Computed values

We ran LDA against the same mixture relaxed again on In4NiCa (Cmcm) (compare: mixture) and found that its energy above the competing phase assemblage in the local-density approximation is 2 meV/atom.
We ran LDA against the same mixture relaxed again on Pd4CaTe2 (P4_2/mnm) (compare: mixture) and found that its energy above the competing phase assemblage in the local-density approximation is 0.0 meV/atom.
When Hf2CoN2 (I4/mmm) (compare: mixture) is calculated with LDA against the same mixture relaxed again, the energy above the competing phase assemblage in the local-density approximation is -24 meV/atom.
When Sn2TiO4 (P4_2/mbc) (compare: mixture) is calculated with LDA against the same mixture relaxed again, the energy above the competing phase assemblage in the local-density approximation is -5 meV/atom.
When RuNb2B2 (P4/mnc) (compare: mixture) is calculated with LDA against the same mixture relaxed again, the energy above the competing phase assemblage in the local-density approximation is 32 meV/atom.
When pseudobrookite-type cobalt dititanate (compare: mixture) is calculated with LDA against the same mixture relaxed again, the energy above the competing phase assemblage in the local-density approximation is 24 meV/atom.
We ran LDA against the same mixture relaxed again on Zn4YCa3 (P4/mmm) (compare: mixture) and found that its energy above the competing phase assemblage in the local-density approximation is 13 meV/atom.
We ran LDA against the same mixture relaxed again on PtTmGe2 (Immm) (compare: mixture) and found that its energy above the competing phase assemblage in the local-density approximation is 5 meV/atom.
When TmZnSn2 (P4/nmm) (compare: mixture) is calculated with LDA against the same mixture relaxed again, the energy above the competing phase assemblage in the local-density approximation is -23 meV/atom.
When CdInAsS (R3m) (compare: mixture) is calculated with LDA against the same mixture relaxed again, the energy above the competing phase assemblage in the local-density approximation is 22 meV/atom.
We ran LDA against the same mixture relaxed again on HfScGe4 (Amm2) (compare: mixture) and found that its energy above the competing phase assemblage in the local-density approximation is -44 meV/atom.